Simulation summary

* YTi3TaN5 (106) (Pmmn): DFT-PBEsol surface energy 1.6 J/m2
* BiCu2SbS4 (01-11) (P3m1): r²SCAN+D4 surface energy 0.4 J/m2
* LiIr4Al3 (I4/mmm), (112) surface: r²SCAN+rVV10 surface energy 3.0 J/m2
* LiPaO3 (10-11) (R-3m): r²SCAN+rVV10 surface energy 1.1 J/m2
* In2AsP (101) (I-42d): r²SCAN+rVV10 surface energy 1.0 J/m2
* Be2Si2SbAs3 (10-1) (C2): DFT (r2SCAN) surface energy 1.0 J/m2
* Ga2S3 (110) (I-42d): DFT (r2SCAN) surface energy 0.6 J/m2
* KWO3 (P63/mmc), (11-22) surface: DFT (r2SCAN) surface energy 0.9 J/m2
* CsAgTe (102) (Cmcm): r²SCAN+rVV10 surface energy 0.2 J/m2
* Tb2Ni2Zn (013) (Immm), spin-restricted: DFT (r2SCAN) surface energy 1.3 J/m2
* La2Ir3Al9 (Cmcm), (001) surface: DFT (r2SCAN) surface energy 1.5 J/m2
* Dy15AsO24 (1-31) (P1): DFT (r2SCAN) surface energy 1.1 J/m2
* Cu3Be3AlSiTe8 (P-4), (101) surface: r²SCAN+rVV10 surface energy 0.6 J/m2
* Mn5GeB2 (105) (I4/mcm): DFT (r2SCAN) surface energy 1.9 J/m2
* Pd6Hg2B (331) (Fm-3m): DFT (r2SCAN) surface energy 1.3 J/m2
* SrCu2O2 (31-1) (C2/m): DFT (r2SCAN) surface energy 0.6 J/m2